{"compound": "NaTa(BO3)2", "space_group": "R-3", "method": "HSE06, on the structure from r2SCAN, of the electrons alone, at long wavelengths", "HSE06 birefringence": 0.234, "n_HSE06": 1.775}
{"compound": "tetragonal RbLiZnO2", "space_group": "I-4m2", "method": "DFT (r2SCAN)", "density [g/cm³]": 4.51, "decomposition energy ΔE_d (compound minus competing phases) [meV per atom]": -23, "cohesive energy per atom [eV/atom]": 3.58}
{"compound": "cubic Mg2RuH6", "space_group": "Fm-3m", "method": "G0W0@r2SCAN (with r2SCAN's spin-orbit coupling added)", "computed minimum direct band gap (G0W0+SOC) [eV]": 4.69, "computed energy difference between the lowest direct and fundamental quasiparticle gaps (G₀W₀ including spin–orbit coupling) [eV]": 0.00}
{"compound": "SnCl2", "space_group": "P-3m1", "method": "the Bethe-Salpeter equation (on r2SCAN's bands)", "S_1 exciton binding energy (BSE) [eV]": 0.336, "energy of the first bright exciton relative to the lowest singlet exciton [meV]": 0.000, "total oscillator strength density of the lowest-lying bright exciton [per nm³]": 0.15, "energy of the lowest singlet exciton relative to the lowest triplet [meV]": 568.2}
{"compound": "SrPd2Cd2", "space_group": "Pnma", "method": "DFT (r2SCAN)", "ΔH_f [eV/atom]": -0.51}
{"compound": "rhombohedral Pb2PoSe", "space_group": "R-3m", "method": "r2SCAN+rVV10", "ΔH_f [eV/atom]": -0.48}
{"compound": "rhombohedral InSb2Te", "space_group": "R-3m", "method": "DFT (r2SCAN)", "atomic volume [Å³/atom]": 35.4}
{"compound": "orthorhombic potassium cadmium fluoride", "method": "r2SCAN with independent particles and HSE06's gap, at long wavelengths", "Δn(ω→0) in the IPA": 0.001, "zero-frequency IPA refractive index n(0)": 1.48, "lab value": "refractive index = 1.46 (at 589 nm)"}
{"compound": "ZnMoO4", "space_group": "P2/c", "method": "r2SCAN+D4", "density [g/cm³]": 5.78, "decomposition energy ΔE_d (compound minus competing phases) [meV per atom]": -42, "lab value": "ZnMoO4 (P-1): density = 4.34 g/cm³"}
{"compound": "orthorhombic NaB2AsO6", "space_group": "Fdd2", "method": "DFT (r2SCAN)", "computed electronic band gap [eV]": 4.77}
{"compound": "cubic CsKO", "space_group": "F-43m", "method": "DFT (r2SCAN)", "remark": "without LO-TO splitting", "top zone-centre optical mode [1/cm]": 167}
{"compound": "Y5Se4", "space_group": "I4/m", "method": "DFT-PBEsol", "magnetization M [μB/atom]": 0.00}
{"compound": "CaPd2GeSb", "space_group": "P4/nmm", "system": "element: Ca", "method": "PET-MAD, harmonic (on a structure that the potential relaxed and DFT didn't)", "MLIP-predicted lowest ω_opt(Γ) (< 0 if imaginary) [1/cm]": -27, "highest Γ-point phonon frequency without LO-TO splitting (machine-learning potential) [1/cm]": 229, "lowest phonon frequency at cell-doubling wavevectors from a machine-learning potential (negative if imaginary) [1/cm]": -36, "largest imaginary phonon frequency from a machine-learning potential (given as negative, 0 if none) [1/cm]": -36, "highest phonon frequency from a machine-learned interatomic potential [1/cm]": 229}
{"compound": "hexagonal Mn(OH)Br", "space_group": "P63mc", "method": "r2SCAN+rVV10", "ΔH_f [eV/atom]": -1.35}
{"compound": "tetragonal ZrTi3Hg5", "space_group": "I4mm", "method": "r2SCAN+rVV10", "computed electronic band gap [eV]": 0.00}
{"compound": "orthorhombic Li2(NH2)Br", "space_group": "Pmmn", "method": "HSE06+D3", "computed lowest direct bandgap [eV]": 5.08, "density [g/cm³]": 2.55, "decomposition energy ΔE_d (compound minus competing phases) [meV per atom]": 32}